Computed values

PBEsol on HSE06 geometries gives K_Ga in gallium(III) nitride (charge +1, spin 3/2, about Cs symmetry, nucleus: Ga with 4 N at 1.95 Å, 2.79 Å from the atom with the most spin) (remark: a state with opposed spins is lower; the ground state is unsure; the isotropic part lacks core polarization) a ⁶⁹Ga isotropic hyperfine coupling of -2.23 MHz and an axial hyperfine coupling constant b of ⁶⁹Ga (with A∥ = a + 2b) of 0.13 MHz.
DFT-HSE06 predicts that the Ga_As–O_As center in gallium(III) arsenide (charge 0, spin 1/2, about C1 symmetry, nucleus: Ga with 3 As at 2.44 to 2.49 Å and 1 Ga at 2.50 Å, 2.5 Å from the atom with the most spin) (remark: the isotropic part lacks core polarization) has a ⁶⁹Ga isotropic hyperfine coupling of 468 MHz and an axial hyperfine coupling constant b of ⁶⁹Ga (with A∥ = a + 2b) of 60.0 MHz.
DFT-HSE06 predicts that Sr_Ga in beta-gallia (charge +2, spin 3/2, on the Ga site with 6 O at a mean 2.00 Å, about Cs symmetry, nucleus: Ga with 4 O at 1.81 to 1.88 Å, 1.88 Å from the atom with the most spin, mean of 2 alike) (remark: a lower, rearranged state exists; a state with opposed spins is lower; the ground state is unsure; the isotropic part lacks core polarization) has a ⁶⁹Ga isotropic hyperfine coupling of -20.0 MHz and an axial hyperfine coupling constant b of ⁶⁹Ga (with A∥ = a + 2b) of 0.49 MHz.